First-principles data

potassium hexahydroxoplumbate(IV) [R-3, no. 148] by r²SCAN+rVV10 => shear modulus G 18 GPa, Young's modulus of elasticity 47 GPa
Mg7AlO7 [P4/mmm] by r²SCAN => shear modulus G 106 GPa, Young's modulus of elasticity 254 GPa
KMn5Ge3 [P4/mmm, no. 123] by r²SCAN => shear modulus G 38 GPa, Young's modulus of elasticity 91 GPa
TlCa2Mo2ReO12 [C2/c] by r²SCAN => shear modulus G 23 GPa, Young's modulus of elasticity 60 GPa
In5Zr5Nb4N6 [P3m1, no. 156] by r²SCAN => shear modulus G 87 GPa, Young's modulus of elasticity 222 GPa
Sc3Ni5B2 [P4/mbm, no. 127] by r²SCAN => shear modulus G 46 GPa, Young's modulus of elasticity 125 GPa
Fe3Co3B2Te [P42/mcm, no. 132] by r²SCAN => shear modulus G 72 GPa, Young's modulus of elasticity 183 GPa
KCuHfSe3 [P21/m, no. 11] by r²SCAN => shear modulus G 18 GPa, Young's modulus of elasticity 46 GPa
In3Se4S [Cm, no. 8] by r²SCAN+rVV10 => shear modulus G 13 GPa, Young's modulus of elasticity 33 GPa
Li13ScHf5N12 [P31m, no. 157] by r²SCAN => shear modulus G 125 GPa, Young's modulus of elasticity 289 GPa
Bi2Mn(TeO6)(SeO4)2 [P-31c] by r²SCAN+rVV10 => shear modulus G 19 GPa, Young's modulus of elasticity 51 GPa
MgScAlSe4 [P4122] by r²SCAN => shear modulus G 33 GPa, Young's modulus of elasticity 86 GPa
Nb2ReNi9 [C2/m, no. 12] by r²SCAN => shear modulus G 99 GPa, Young's modulus of elasticity 261 GPa
ZrOSe [P4/nmm, no. 129] by r²SCAN+rVV10 => shear modulus G 46 GPa, Young's modulus of elasticity 111 GPa
Sc4InN5 [I4/m, no. 87] by r²SCAN => shear modulus G 146 GPa, Young's modulus of elasticity 355 GPa
TbCrSi [P4/nmm, no. 129] by r²SCAN => shear modulus G 55 GPa, Young's modulus of elasticity 136 GPa
YMn2B2C [I4/mmm, no. 139] by r²SCAN => shear modulus G 79 GPa, Young's modulus of elasticity 197 GPa
ScTi2GeN2 [P63mc, no. 186] by r²SCAN => shear modulus G 111 GPa, Young's modulus of elasticity 275 GPa
LaCo2Al9 [P6/mmm] by r²SCAN => shear modulus G 60 GPa, Young's modulus of elasticity 149 GPa
Hf4GaSn2N2 [P-6m2] by r²SCAN => shear modulus G 79 GPa, Young's modulus of elasticity 199 GPa
Sc6Ta3C8Br [P-3m1, no. 164] by r²SCAN => shear modulus G 126 GPa, Young's modulus of elasticity 307 GPa
Cu3SiTe4 [I-42m, no. 121] by r²SCAN+rVV10 => shear modulus G 22 GPa, Young's modulus of elasticity 59 GPa
MnGa [R-3m, no. 166] by r²SCAN => shear modulus G 55 GPa, Young's modulus of elasticity 135 GPa
Li2MgGa4Te8 [P1] by r²SCAN => shear modulus G 15 GPa, Young's modulus of elasticity 39 GPa